First-principles data

r2SCAN gives the Ti_Zn⁰ defect in NTi3Zn (space group #221) (35-site supercell, all Δμ = 0 relative to the elemental phases) a formation energy of 0.9 eV.

LDA gives the As_Se defect (site 1 of 3) in Cd2Hg4S3Se3 (space group #8) (16.7% As substitution) a calculated gap between filled and empty levels of 0.000 eV.

PBEsol predicts that Sc5HfN6 (space group C2/m) has a lowest optical phonon at the zone centre (negative if imaginary) of 174.9 cm⁻¹.

r2SCAN predicts that S substituting for P in Sr2Pd4PSb3 (space group P-4m2) (1 in 4) has a substitution energy of -0.4 eV.